Computed values

CaHfN2 (R-3m, no. 166)
functional: HSE06, on r2SCAN's cells
HSE06 bandgap pressure coefficient dE_g/dP: -10.7 meV per GPa
HSE06 band gap volume deformation potential: 1.96 eV

NaLiZnTe2 (P3m1, no. 156)
functional: r2SCAN+rVV10
modulus of rigidity (G): 17 GPa
Young modulus: 42 GPa

Ga2Al4O9 (P-3c1)
functional: derived from G0W0@HSE06
Eg(G0W0) − Eg(HSE06): 1.61 eV

V2GaN (P63/mmc)
functional: DFT (PBEsol)
mean atomic volume: 11 Å3/atom